{"formula": "Rh4InSe8", "sg": "F-43m", "case": "(001) facet, 5.3 Å film", "xc": "r2SCAN+D3(BJ)-ATM", "surface energy [J/m2]": 0.58}
{"formula": "TiSnGe2O8", "sg": "Immm", "xc": "SevenNet-0+D3(BJ) (machine-learned potential)", "volume [Å³/atom]": 10.5}